the reaction Ru(cymene)(chd)* → Ru(cyclo[CH2CHCHCHCHCH])(cymene)* + H* on Ru(10-15) precovered with 11.8 H per nm² (1.69 nm² cell, chd: 1,3-cyclohexadiene, cymene: p-cymene) was studied in harmonic transition-state theory on r2SCAN+rVV10//rev-vdW-DF2 (remark: the same calculation in rev-vdW-DF2 missed its lab check on clean surfaces' barriers; no saddle, as the path falls straight to the products; may be too fast, as any rise to the separated fragments isn't counted), where its log10 of the reactive sticking coefficient at 300 °C, neglecting site blocking by the layer equals 0.0.

Y migration by the vacancy mechanism in MoP (P-6m2) (on Mo's site, paired with a vacancy of Mo) was studied in r²SCAN (remark: not checked against measurements; a structure wasn't relaxed in its final electronic state; activation energies built on it missed their lab check), where its barrier to migration parallel to the (001) plane equals 4.05 eV, its upper bound on the 3D migration barrier equals 5.44 eV and its highest transition-state energy among the impurity hops, referenced to the ground-state impurity–vacancy complex equals 1.91 eV.